The band of the torsion of OH bonded to Si (mixed with the Mo-C stretch of C bonded to Mo and O; one mode per cell) at the reacting site after the step Mo(CO)6 → Mo(CO)5* + CO on α-cristobalite SiO2(101) with 4.9 single silanols per nm² (1.6 nm² cell) was studied in r2SCAN+rVV10 (remark: the product may have lower forms; less sure, as it couples to atoms that were held), where its fraction of the band's vibrational character from the assigned motion equals 61 %.